[PBEsol] rock-salt InAs (space group Fm-3m): intrinsic coherence length ξ_0 = 96 nm, twice the first moment of the Eliashberg function α²F(ω) = 141 meV², superconducting gap variation over the Fermi surface = 53 %, London magnetic penetration depth of the defect-free crystal = 38 nm, Allen–Dynes logarithmic average frequency = 10.5 meV
[PBEsol, Reuss's bound at 300 K] CuGe2P2 (space group I41/amd): PBEsol Reuss bulk modulus K_R at 300 K = 83.9 GPa
[r2SCAN] Ni5GaP (space group P4/mmm): mass per unit volume = 8.31 g/cm³, ΔE vs. competing phases = -39 meV atom⁻¹, cohesive energy of the solid = 4.66 eV/atom, electronic DOS g(E_F) = 0.14 per eV per atom
[HSE06] LiSr3NbO6 (space group R-3c): heat of formation = -2.83 eV/atom
[r2SCAN+rVV10] KNaAs2H4 (space group I4/mcm, no. 140): mass per unit volume = 2.48 g/cm³, ΔE vs. competing phases = 37 meV atom⁻¹, cohesive energy of the solid = 2.43 eV/atom
[r2SCAN] LiTiIn4 (space group Pmmm): magnetization M = 0.00 μB per atom
[r2SCAN+rVV10] Sr3Bi4I2 (space group I4/mmm, no. 139): heat of formation = -1.13 eV/atom
[r2SCAN] CsKWO4 (space group Cmcm, no. 63) (remark: without LO-TO splitting): ω_max(Γ) = 939 1/cm